## MnScGe (No. 129)
HSE06 hybrid DFT results
density of states within about 0.2 eV of the Fermi energy: 0.283 states/eV per atom
spin polarization P close to the Fermi level: -54.94 %
highest spin magnetic moment among all atomic sites: 4.174 Bohr magnetons
total energy with respect to the P-62m structure: 5.11 meV/atom

## AlZn<sub>3</sub>Pd<sub>4</sub> (No. 139)
DFT (PBEsol) results
density of states within about 0.2 eV of the Fermi energy: 0.345 states/eV per atom
stiffness matrix element C11: 277.0 GPa
stiffness matrix element C12: 77.35 GPa
stiffness matrix element C13: 146.4 GPa
stiffness matrix element C33: 222.9 GPa
stiffness matrix element C44: 82.99 GPa

## EuCo2Sb2 (I4/mmm)
DFT (PBEsol) results
density of states within about 0.2 eV of the Fermi energy: 1.321 states/eV per atom
spin polarization P close to the Fermi level: 58.50 %
highest spin magnetic moment among all atomic sites: 6.524 Bohr magnetons

## MoSnSe<sub>3</sub>Te (No. 6)
r2SCAN+rVV10 results
density of states within about 0.2 eV of the Fermi energy: 0.524 states/eV per atom

## Ga<sub>3</sub>PBi<sub>2</sub> (No. 123)
N12 results
density of states within about 0.2 eV of the Fermi energy: 0.428 states/eV per atom

## Al<sub>4</sub>N<sub>2</sub>AsSb (No. 25)
sX-LDA results
density of states within about 0.2 eV of the Fermi energy: 0.182 states/eV per atom

## FeNi5 (Cmmm), +4.5% uniaxial strain along [001]
r2SCAN meta-GGA results
density of states within about 0.2 eV of the Fermi energy: 0.713 states/eV per atom
spin polarization P close to the Fermi level: -59.47 %
highest spin magnetic moment among all atomic sites: 3.107 Bohr magnetons

## InAuPdZr (No. 216), -1% biaxial strain in the (111) plane
DFT (PBEsol) results
density of states within about 0.2 eV of the Fermi energy: 0.432 states/eV per atom
Fermi velocity averaged over the Fermi surface: 5.792 10⁵ m/s
strain-induced change in total energy: 3.343 meV/atom
average of the two in-plane principal stresses (tension taken as positive): -2.694 GPa

## AgMnSc<sub>2</sub>C (No. 123)
HSE03 results
remark: not the ground state
density of states within about 0.2 eV of the Fermi energy: 0.301 states/eV per atom
spin polarization P close to the Fermi level: 32.34 %
highest spin magnetic moment among all atomic sites: 3.226 Bohr magnetons

## CaCoNiGe2 (I-4m2), -3% biaxial strain in the (001) plane, other dimensions held
r2SCAN meta-GGA results
density of states within about 0.2 eV of the Fermi energy: 0.436 states/eV per atom
spin polarization P close to the Fermi level: 23.84 %
highest spin magnetic moment among all atomic sites: 0.900 Bohr magnetons

## MoSr<sub>2</sub>O<sub>4</sub> (No. 139), on the lattice of Sr2VO4
r2SCAN meta-GGA results
density of states within about 0.2 eV of the Fermi energy: 0.280 states/eV per atom

## Pd<sub>2</sub>Pt<sub>3</sub>Fe<sub>4</sub> (No. 12)
HSE06 hybrid DFT results
density of states within about 0.2 eV of the Fermi energy: 0.227 states/eV per atom
spin polarization P close to the Fermi level: -23.16 %
highest spin magnetic moment among all atomic sites: 3.497 Bohr magnetons

## Cs2RbNbOF5 (I4mm), +1% biaxial strain in the (100) plane
DFT-LDA results
density of states within about 0.2 eV of the Fermi energy: 0.538 states/eV per atom
strain-induced change in total energy: 0.773 meV/atom
average of the two in-plane principal stresses (tension taken as positive): 0.607 GPa

## Sc3Ni (Cmcm), -4.5% biaxial strain in the (001) plane
r2SCAN meta-GGA results
density of states within about 0.2 eV of the Fermi energy: 1.113 states/eV per atom
strain-induced change in total energy: 33.33 meV/atom
average of the two in-plane principal stresses (tension taken as positive): -5.735 GPa

## Pt<sub>6</sub>ZrY (No. 123)
MGGAC results
density of states within about 0.2 eV of the Fermi energy: 0.390 states/eV per atom

## NpTe2 (P4/nmm)
r2SCAN+SOC results
density of states within about 0.2 eV of the Fermi energy: 0.318 states/eV per atom
highest spin magnetic moment among all atomic sites: 3.806 Bohr magnetons
magnitude of the largest atomic orbital magnetic moment: 1.447 Bohr magnetons

## Sn<sub>2</sub>MoS<sub>4</sub>Se<sub>2</sub> (No. 12), +2% biaxial strain in the (001) plane, other dimensions held
r2SCAN+rVV10 results
density of states within about 0.2 eV of the Fermi energy: 0.260 states/eV per atom
spin polarization P close to the Fermi level: 80.80 %
highest spin magnetic moment among all atomic sites: 1.733 Bohr magnetons
strain-induced change in total energy: 8.470 meV/atom
average of the two in-plane principal stresses (tension taken as positive): 2.689 GPa

## Sc2Mg3Ge (Pm), on the lattice of Sc2Pb3Ge
HISS results
density of states within about 0.2 eV of the Fermi energy: 0.341 states/eV per atom

## Nb4P5 (I4/m)
GAM results
density of states within about 0.2 eV of the Fermi energy: 0.493 states/eV per atom

## SnTaHfSe<sub>6</sub> (No. 156)
r2SCAN+D3(BJ) results
density of states within about 0.2 eV of the Fermi energy: 0.276 states/eV per atom

## Ga<sub>6</sub>NiSr (No. 123)
DFT-LDA results
density of states within about 0.2 eV of the Fermi energy: 0.275 states/eV per atom

## Pd<sub>4</sub>NbTi (No. 12), on the lattice of TiVPd4
r2SCAN+SOC results
density of states within about 0.2 eV of the Fermi energy: 0.679 states/eV per atom

## Al<sub>4</sub>LaCa (No. 216)
HSE06 hybrid DFT results
density of states within about 0.2 eV of the Fermi energy: 0.603 states/eV per atom

## Cu6Al (R-3)
r2SCAN meta-GGA results
density of states within about 0.2 eV of the Fermi energy: 0.293 states/eV per atom